DFT results

At the DFT-PBEsol level, ZrSi$_{5}$N$_{8}$ (space group R-3m) shows a C13 of 120.1 GPa, a C33 of 497.7 GPa, a C44 of 171.1 GPa, a Poisson's ratio (Hill) of 0.216, a longitudinal wave speed c$_{L}$ in a polycrystal of 10.66 km s⁻¹ and a transverse elastic wave velocity in the polycrystal of 6.416 km s⁻¹.
According to DFT-r2SCAN, 2H-WSe2 (space group P63/mmc) (+3% biaxial strain in the (0001) plane) has a computed E$_{gap}$ of 0.87 eV. Experimentally, unstrained WSe2 (layer-type, P63/mmc) has a band gap of 1.2 eV.
At the DFT-r2SCAN level, Th$_{2}$SbN$_{2}$ (space group I4/mmm) (-3% biaxial strain in the (001) plane) shows an average DOS within approximately ±0.2 eV of the Fermi level of 0.168 states/eV per atom, a strain energy E$_{s}$ of 26.21 meV atom⁻¹ and a half-trace of the in-plane stress tensor (compression negative) of -6.318 GPa.
At the DFT-r2SCAN level, Zn4TeSSe2 (space group P3m1) (+2% biaxial strain in the (0001) plane, other dimensions held) shows a ⟨d$_{NN}$⟩ of 2.461 Å, a shortest Te–X distance (X in the first shell) of 2.589 Å and a maximum first-shell bond length around tellurium of 2.662 Å.
According to DFT-PBEsol, GeSi$_{2}$N$_{4}$ (space group Pm) (-2.4% biaxial strain in the (100) plane, other dimensions held) has a computed E$_{gap}$ of 3.76 eV.
At the DFT-PBEsol level, Sn2GeO3 (space group P-6m2) shows a crystal density of 6.889 g cm⁻³, a ⟨d$_{NN}$⟩ of 2.422 Å, a lattice parameter a of 3.218 Å, a unit cell dimension c of 9.626 Å and a mean distance between the tin site and the 6 closest atoms of 2.507 Å.
According to EAM (force field), Zr2FeCo3 (space group R-3m) has a volume of 13.8 Å³ per atom.
At the rSCAN level, ZrY$_{2}$PbO$_{6}$ (space group R32) (remark: doubtful: it includes the strain energy of another functional's geometry) shows an enthalpy of formation of -3.09 eV per atom.
At the DFT-PBE level, Sr (space group Im-3m) shows an average DOS within approximately ±0.2 eV of the Fermi level of 1.301 states/eV per atom, a Fermi velocity averaged over the Fermi surface of 2.726 10⁵ m/s, a G$_{Hill}$ of 6.28 GPa, a VRH Young's modulus of 16.06 GPa, a C11 of 14.06 GPa and a C12 of 11.14 GPa. Measurements on Sr (α (A1), Fm-3m) find a Young's modulus of 15.7 GPa (298 K). Measurements on Sr (α (fcc), Fm-3m) find a shear modulus of 6.2 GPa.
According to rev-vdW-DF2, Bi2O2Te (space group R3m) (at 2 GPa) has a lattice parameter a of 3.837 Å, a unit cell dimension c of 24.30 Å, a crystal density of 9.287 g cm⁻³, a ⟨d$_{NN}$⟩ of 2.561 Å, a shortest Te–X distance (X in the first shell) of 2.966 Å and a maximum first-shell bond length around tellurium of 2.966 Å.
According to PBEsol+D3(BJ), ZnSiPSb (space group R3m) has a density of states at the Fermi level of 0.533 states/eV per atom and a Fermi velocity averaged over the Fermi surface of 4.587 10⁵ m/s.
According to MACE-MPA-0 (machine-learned potential), NbZrBa$_{2}$O$_{6}$ (space group Fm-3m) has a lowest optical-branch frequency at the BZ center (negative for an imaginary mode) of 92.85 cm^-1.
According to RPBE, In$_{2}$NiCo (space group P4/mmm) has an enthalpy of formation of 0.05 eV per atom.
At the DFT (LDA) level, Ti6CN5 (space group P2/m) (+3% uniaxial strain along [010], other dimensions held) (remark: doubtful: the average over energy may be far from the value at the Fermi level itself, and can even change the other way) shows an average DOS within approximately ±0.4 eV of the Fermi level of 0.408 states/eV per atom.
At the DFT-PBEsol level, ordered Hf$_{0.5}$Zr$_{0.5}$N (space group P-6m2) (-3% biaxial strain in the (0001) plane) (remark: doubtful) shows a Fermi velocity averaged over the Fermi surface of 5.046 10⁵ m/s.
At the revPBE level, TaYLi$_{4}$O$_{6}$ (space group C2) shows a m$_{e}$* of 0.88 m0.